the reaction Ru(tmm)(CO)3* → Ru(tmm)(CO)2* + CO* on Ru(0001) precovered with 3.1 tmm per nm², 1.59 nm² cell, tmm: trimethylenemethane by rev-vdW-DF2 (remark: getting through the layer probably has a higher barrier) -> dTS(Ru-C), breaking bond 2.56 Å, magnitude of the imaginary frequency at the transition state in the rigid-slab approximation 118 cm^-1, net Bader charge of the adsorbate at the transition state -0.94 e, ZPE correction to Ea,fwd -0.08 eV